Calculated properties

compound & space group & theory & remark & atomic volume [Å3/atom] \\
\hline
VAu2BaSe4 & I222 & DFT (PBEsol) & - & 25.9 \\
Ir2Te3 & Pbcn & r2SCAN meta-GGA & - & 22.5 \\
AgPt2Sc4 & R-3m & SevenNet-l3i5 (machine-learned potential) & - & 20.5 \\
Mn3Ta2Hf & P4/mmm & MACE-MPA-0 (machine-learned potential) & - & 14.7 \\
ZrCu2Se3 & P21/m & rev-vdW-DF2 & - & 21.5 \\
Mn2GeO4 (manganese(II) orthogermanate) & Pbam & SevenNet-l3i5 (machine-learned potential) & not the ground state & 10.8 \\
FeRuSrGe2 & I-4m2 & PET-OMat-S (machine-learned potential) & - & 19.0 \\
CuYSrS3 & P21/m & DFT (PBEsol) & - & 21.8 \\
CdIn2GeN4 & I-42m & DFT (PBEsol) & - & 14.3 \\
InAuNi2 & Fm-3m & DFT (PBEsol) & - & 14.1 \\
LiMgN & F-43m & DFT-LDA & - & 9.8 \\
Pt3Mo & P63/mmc & DFT (PBEsol) & - & 15.0 \\
Ag2ClF2 & Fddd & r2SCAN meta-GGA & - & 16.8 \\
RuAg & R-3m & DFT (PBEsol) & - & 14.8 \\
BaAgAlGa2 & C2 & r2SCAN meta-GGA & - & 22.9 \\
TiBiO4 & Cmcm & r2SCAN meta-GGA & - & 13.2 \\